a mean-field microkinetic model on r²SCAN+rVV10//rev-vdW-DF2 (worse than guessing on published processes) predicts that thermal atomic layer deposition of molybdenum on the Mo(110) surface using sequential pulses of Mo(EtCp)2H2 and H₂ (doses: 10 Pa for 2 s then 100 Pa for 10 s, with 5 s purges) (remark: this model missed its lab check; the precursor already loosens a ligand as it lands; the model has no sink for the precursor's carbon, so any that stays limits growth; no growth of Mo, with solid C favoured; that may be false, as this functional puts deposition too far uphill) has a net GPC (Mo, 300 °C) of 0.00 atoms/nm².
a mean-field microkinetic model on RPBE//rev-vdW-DF2 (worse than guessing on published processes) gives thermal ALD of MoSi2 on Si-terminated tetragonal MoSi2(112) from MoOCl4, then SiH4, then H2 (doses: 10 Pa for 2 s then 100 Pa for 10 s then 100 Pa for 10 s, with 5 s purges) (remark: this model missed its lab check; some by-products' volatility is assumed; saturation is unsure, as dense layers rebuild the surface; etching, with solid SiO2 favoured; that may be false, as this functional puts deposition too far uphill; etching may be this functional's error) a net GPC (Mo, 200 °C) of -0.74 atoms/nm² and a net GPC (Si, 200 °C) of -1.5 atoms/nm².
a mean-field microkinetic model on r²SCAN+rVV10//rev-vdW-DF2 (worse than guessing on published processes) predicts that the Mo₃Si film grown by thermal ALD from sequential Mo(PF₃)₆ and SiH₃Cl exposures, in that order, on Si-terminated Mo₃Si(110) (doses: 10 Pa for 2 s then 100 Pa for 10 s, with 5 s purges) (remark: this model missed its lab check; no growth of Mo3Si; that may be false, as this functional puts deposition too far uphill) has a net GPC (Mo, 100 °C) of 0.00 atoms/nm², a net GPC (Si, 100 °C) of 0.00 atoms/nm², a net GPC (Mo, 200 °C) of 0.00 atoms/nm², a net GPC (Si, 200 °C) of 0.00 atoms/nm², a net GPC (Mo, 300 °C) of 0.00 atoms/nm² and a net GPC (Si, 300 °C) of 0.00 atoms/nm².